First-principles data

We ran r²SCAN+U on MgCr₂O₁₀P₂ (P1) and found that its n-type DOS effective mass is 4.8 m_e, its CB effective density of states at 300 K is 2.6e+20 cm⁻³, its energy of the next same-spin conduction band above the lowest conduction band is 0.16 eV, its energy offset to the CBM of the other spin channel is 1.93 eV, its effective mass of a hole (m*h) is 0.46 m_e and its density of states effective mass of holes is 1.4 m_e.
We ran r²SCAN+U on Pd₂CoK₂O₆ (C2/m) and found that its n-type DOS effective mass is 3.6 m_e, its CB effective density of states at 300 K is 1.7e+20 cm⁻³, its energy of the next same-spin conduction band above the lowest conduction band is 0.42 eV, its energy offset to the CBM of the other spin channel is 0.01 eV, its effective mass of a hole (m*h) is 14 m_e and its density of states effective mass of holes is 9.8 m_e.
We ran r2SCAN on TiEuSrO₄ (I4mm) and found that its n-type DOS effective mass is 5.8 m_e, its CB effective density of states at 300 K is 3.5e+20 cm⁻³, its energy of the next same-spin conduction band above the lowest conduction band is 0.23 eV, its effective mass of a hole (m*h) is 30 m_e, its density of states effective mass of holes is 35 m_e and its effective density of states for holes at T = 300 K is 5.2e+21 cm⁻³.
We ran r2SCAN on KSb₂O₄H₂Te₂ (R3̄) and found that its n-type DOS effective mass is 0.56 m_e, its CB effective density of states at 300 K is 1.1e+19 cm⁻³, its energy difference between the first and second conduction bands is 0.31 eV, its effective mass of a hole (m*h) is 0.81 m_e, its density of states effective mass of holes is 1.9 m_e and its effective density of states for holes at T = 300 K is 6.7e+19 cm⁻³.
We ran r2SCAN on Na₂SrMgP₂O₈ (C2/c) and found that its n-type DOS effective mass is 0.47 m_e, its CB effective density of states at 300 K is 8.2e+18 cm⁻³, its energy difference between the first and second conduction bands is 0.83 eV, its effective mass of a hole (m*h) is 6.3 m_e, its density of states effective mass of holes is 12 m_e and its effective density of states for holes at T = 300 K is 1e+21 cm⁻³.
When PbIF (P4/nmm) is calculated with r²SCAN+rVV10, the n-type DOS effective mass is 0.39 m_e, the CB effective density of states at 300 K is 6.1e+18 cm⁻³, the energy difference between the first and second conduction bands is 1.58 eV, the effective mass of a hole (m*h) is 0.91 m_e, the density of states effective mass of holes is 0.86 m_e and the effective density of states for holes at T = 300 K is 2e+19 cm⁻³.
When C₁₆H₁₅FO₄ (P1̄) is calculated with r²SCAN+rVV10, the n-type DOS effective mass is 7.8 m_e, the CB effective density of states at 300 K is 5.5e+20 cm⁻³, the energy difference between the first and second conduction bands is 0.10 eV, the density of states effective mass of holes is 16 m_e, the effective density of states for holes at T = 300 K is 1.6e+21 cm⁻³ and the valence-band separation Ev1 − Ev2 is 0.22 eV.
We ran r2SCAN on Ba2OsOF6 (Cc) and found that its n-type DOS effective mass is 5.6 m_e, its CB effective density of states at 300 K is 3.3e+20 cm⁻³, its energy of the next same-spin conduction band above the lowest conduction band is 0.07 eV, its effective mass of a hole (m*h) is 4.1 m_e, its density of states effective mass of holes is 16 m_e and its effective density of states for holes at T = 300 K is 1.6e+21 cm⁻³.
We ran r²SCAN+U on MgNiP2O7 (C2) and found that its n-type DOS effective mass is 24 m_e, its CB effective density of states at 300 K is 3e+21 cm⁻³, its energy of the next same-spin conduction band above the lowest conduction band is 0.16 eV, its effective mass of a hole (m*h) is 12 m_e, its density of states effective mass of holes is 17 m_e and its effective density of states for holes at T = 300 K is 1.8e+21 cm⁻³.
We ran r²SCAN+rVV10 on C₂₆H₃₄Ag₂N₁₀O₆ (P1̄) and found that its n-type DOS effective mass is 7.6 m_e, its CB effective density of states at 300 K is 5.3e+20 cm⁻³, its energy difference between the first and second conduction bands is 0.10 eV, its density of states effective mass of holes is 15 m_e, its effective density of states for holes at T = 300 K is 1.5e+21 cm⁻³ and its valence-band separation Ev1 − Ev2 is 0.28 eV.
When C₈H₁₉ClGaN (P1̄) is calculated with r²SCAN+rVV10, the n-type DOS effective mass is 1.7 m_e, the CB effective density of states at 300 K is 5.7e+19 cm⁻³, the energy difference between the first and second conduction bands is 0.33 eV, the effective mass of a hole (m*h) is 2.6 m_e, the density of states effective mass of holes is 4.4 m_e and the effective density of states for holes at T = 300 K is 2.3e+20 cm⁻³.
When PmNdK₂S₄ (P2/m) is calculated with r²SCAN+rVV10, the n-type DOS effective mass is 1.2 m_e, the CB effective density of states at 300 K is 3.3e+19 cm⁻³, the energy difference between the first and second conduction bands is 0.01 eV, the effective mass of a hole (m*h) is 0.92 m_e, the density of states effective mass of holes is 1.7 m_e and the effective density of states for holes at T = 300 K is 5.6e+19 cm⁻³.
We ran r2SCAN on Zn₂MgSrF₈ (Cmmm) and found that its n-type DOS effective mass is 0.53 m_e, its CB effective density of states at 300 K is 9.7e+18 cm⁻³, its energy difference between the first and second conduction bands is 3.10 eV, its effective mass of a hole (m*h) is 5.6 m_e, its density of states effective mass of holes is 16 m_e and its effective density of states for holes at T = 300 K is 1.5e+21 cm⁻³.
When LiV₂P₃O₁₂ (P2₁/c) is calculated with r²SCAN+U, the n-type DOS effective mass is 6.4 m_e, the CB effective density of states at 300 K is 4.1e+20 cm⁻³, the energy of the next same-spin conduction band above the lowest conduction band is 0.00 eV, the energy offset to the CBM of the other spin channel is 0.85 eV, the effective mass of a hole (m*h) is 33 m_e and the density of states effective mass of holes is 11 m_e.
We ran r2SCAN on Fr2AgF8 (I4/mmm) and found that its n-type DOS effective mass is 16 m_e, its CB effective density of states at 300 K is 1.6e+21 cm⁻³, its energy of the next same-spin conduction band above the lowest conduction band is 0.06 eV, its effective mass of a hole (m*h) is 14 m_e, its density of states effective mass of holes is 19 m_e and its effective density of states for holes at T = 300 K is 2e+21 cm⁻³.
When NaPb2AcS4 (I4/mmm) is calculated with r²SCAN+rVV10, the n-type DOS effective mass is 0.40 m_e, the CB effective density of states at 300 K is 6.3e+18 cm⁻³, the energy difference between the first and second conduction bands is 0.31 eV, the effective mass of a hole (m*h) is 0.18 m_e, the density of states effective mass of holes is 0.27 m_e and the effective density of states for holes at T = 300 K is 3.6e+18 cm⁻³.
We ran r2SCAN on RbKSeO3 (P-3m1) and found that its n-type DOS effective mass is 2.4 m_e, its CB effective density of states at 300 K is 9.3e+19 cm⁻³, its energy difference between the first and second conduction bands is 0.56 eV, its effective mass of a hole (m*h) is 5.1 m_e, its density of states effective mass of holes is 5.0 m_e and its effective density of states for holes at T = 300 K is 2.8e+20 cm⁻³.
When CdS (R3m) is calculated with r²SCAN+rVV10, the n-type DOS effective mass is 0.16 m_e, the CB effective density of states at 300 K is 1.6e+18 cm⁻³, the energy difference between the first and second conduction bands is 1.08 eV, the effective mass of a hole (m*h) is 1.2 m_e, the density of states effective mass of holes is 1.9 m_e and the effective density of states for holes at T = 300 K is 6.7e+19 cm⁻³. Experiment gives CdS (P63mc) a hole mass of 0.8 m_e (density-of-states).
When AgCd2AlTe4 (I-42m) is calculated with r²SCAN+rVV10, the n-type DOS effective mass is 0.12 m_e, the CB effective density of states at 300 K is 1.1e+18 cm⁻³, the energy difference between the first and second conduction bands is 1.08 eV, the effective mass of a hole (m*h) is 0.70 m_e, the density of states effective mass of holes is 1.0 m_e and the effective density of states for holes at T = 300 K is 2.5e+19 cm⁻³.
We ran r²SCAN+rVV10 on IrNaK₂Cl₆ (I4/m) and found that its n-type DOS effective mass is 1.1 m_e, its CB effective density of states at 300 K is 2.9e+19 cm⁻³, its energy difference between the first and second conduction bands is 0.57 eV, its effective mass of a hole (m*h) is 3.9 m_e, its density of states effective mass of holes is 9.0 m_e and its effective density of states for holes at T = 300 K is 6.8e+20 cm⁻³.
When Tl3PuF7 (Cm) is calculated with r2SCAN, the n-type DOS effective mass is 18 m_e, the CB effective density of states at 300 K is 1.8e+21 cm⁻³, the energy of the next same-spin conduction band above the lowest conduction band is 0.14 eV, the energy offset to the CBM of the other spin channel is 0.91 eV, the effective mass of a hole (m*h) is 17 m_e and the density of states effective mass of holes is 10 m_e.
When FeBa₂S₃ (Pnma) is calculated with r²SCAN+rVV10, the n-type DOS effective mass is 15 m_e, the CB effective density of states at 300 K is 1.5e+21 cm⁻³, the energy of the next same-spin conduction band above the lowest conduction band is 0.00 eV, the effective mass of a hole (m*h) is 9.9 m_e, the density of states effective mass of holes is 6.5 m_e and the effective density of states for holes at T = 300 K is 4.1e+20 cm⁻³.
We ran r2SCAN on alpha-BaZrP₂O₈ and found that its n-type DOS effective mass is 4.3 m_e, its CB effective density of states at 300 K is 2.3e+20 cm⁻³, its energy difference between the first and second conduction bands is 0.23 eV, its effective mass of a hole (m*h) is 3.3 m_e, its density of states effective mass of holes is 7.2 m_e and its effective density of states for holes at T = 300 K is 4.8e+20 cm⁻³.
When Pt₂Ti₂GeSi (Pm) is calculated with r2SCAN, the n-type DOS effective mass is 1.0 m_e, the CB effective density of states at 300 K is 2.7e+19 cm⁻³, the energy difference between the first and second conduction bands is 0.02 eV, the effective mass of a hole (m*h) is 1.2 m_e, the density of states effective mass of holes is 4.3 m_e and the effective density of states for holes at T = 300 K is 2.3e+20 cm⁻³.
When Co₃Cs₂S₄ (Ibam) is calculated with r2SCAN, the n-type DOS effective mass is 4.3 m_e, the CB effective density of states at 300 K is 2.2e+20 cm⁻³, the energy of the next same-spin conduction band above the lowest conduction band is 0.06 eV, the effective mass of a hole (m*h) is 2.2 m_e, the density of states effective mass of holes is 4.2 m_e and the effective density of states for holes at T = 300 K is 2.1e+20 cm⁻³.
We ran r²SCAN+rVV10 on PaCs₂OBr₅ (I4mm) and found that its n-type DOS effective mass is 30 m_e, its CB effective density of states at 300 K is 4e+21 cm⁻³, its energy difference between the first and second conduction bands is 0.16 eV, its effective mass of a hole (m*h) is 2.1 m_e, its density of states effective mass of holes is 5.3 m_e and its effective density of states for holes at T = 300 K is 3.1e+20 cm⁻³.
We ran r²SCAN+U on Li₄Mn₃VP₄O₁₆ (Pm) and found that its n-type DOS effective mass is 0.39 m_e, its CB effective density of states at 300 K is 6.1e+18 cm⁻³, its energy of the next same-spin conduction band above the lowest conduction band is 0.56 eV, its energy offset to the CBM of the other spin channel is 0.04 eV, its effective mass of a hole (m*h) is 13 m_e and its density of states effective mass of holes is 8.1 m_e.
When VTaI₆ (P3̄1m) is calculated with r²SCAN+U+rVV10, the n-type DOS effective mass is 5.5 m_e, the CB effective density of states at 300 K is 3.3e+20 cm⁻³, the energy of the next same-spin conduction band above the lowest conduction band is 0.00 eV, the energy offset to the CBM of the other spin channel is 0.27 eV, the effective mass of a hole (m*h) is 1.1 m_e and the density of states effective mass of holes is 1.3 m_e.
We ran r2SCAN on MnRb₂H₅ (P4/mmm) and found that its n-type DOS effective mass is 2.2 m_e, its CB effective density of states at 300 K is 8.1e+19 cm⁻³, its energy of the next same-spin conduction band above the lowest conduction band is 0.74 eV, its effective mass of a hole (m*h) is 1.0 m_e, its density of states effective mass of holes is 2.8 m_e and its effective density of states for holes at T = 300 K is 1.2e+20 cm⁻³.
We ran r²SCAN+rVV10 on K2Cr2GeSe6 (C2/m) and found that its n-type DOS effective mass is 3.0 m_e, its CB effective density of states at 300 K is 1.3e+20 cm⁻³, its energy of the next same-spin conduction band above the lowest conduction band is 0.05 eV, its effective mass of a hole (m*h) is 0.85 m_e, its density of states effective mass of holes is 2.2 m_e and its effective density of states for holes at T = 300 K is 8.2e+19 cm⁻³.
When CrSn(BO3)2 (P-1) is calculated with r²SCAN+U, the n-type DOS effective mass is 0.74 m_e, the CB effective density of states at 300 K is 1.6e+19 cm⁻³, the energy of the next same-spin conduction band above the lowest conduction band is 0.60 eV, the effective mass of a hole (m*h) is 28 m_e, the density of states effective mass of holes is 16 m_e and the effective density of states for holes at T = 300 K is 1.7e+21 cm⁻³.
We ran r2SCAN on Sr₃SbBO₃ (P6₃/mmc) and found that its n-type DOS effective mass is 2.0 m_e, its CB effective density of states at 300 K is 6.8e+19 cm⁻³, its energy difference between the first and second conduction bands is 0.03 eV, its effective mass of a hole (m*h) is 3.5 m_e, its density of states effective mass of holes is 6.9 m_e and its effective density of states for holes at T = 300 K is 4.5e+20 cm⁻³.